{"formula": "SrPd3Rh4O12", "sg": "#204", "xc": "HSE06", "computed band gap Eg [eV]": 0.00}
{"formula": "Ba2Zn2SnGe", "sg": "#187", "xc": "HSE06", "computed band gap Eg [eV]": 0.00}
{"formula": "C12H12F12", "sg": "#2", "xc": "HSE06", "computed band gap Eg [eV]": 8.08}
{"formula": "Ni2Se3", "sg": "#167", "xc": "HSE06", "computed band gap Eg [eV]": 0.00}
{"formula": "ScRu2Si", "sg": "#63", "xc": "r²SCAN", "computed band gap Eg [eV]": 0.00}
{"formula": "Hf3SnN2", "sg": "P63/mmc", "xc": "HSE06", "computed band gap Eg [eV]": 0.00}
{"formula": "Y6Mg5Ag", "sg": "#65", "xc": "r²SCAN", "computed band gap Eg [eV]": 0.00}
{"formula": "Mg6ZnFeO8", "sg": "#123", "xc": "r2SCAN+U", "computed band gap Eg [eV]": 2.46}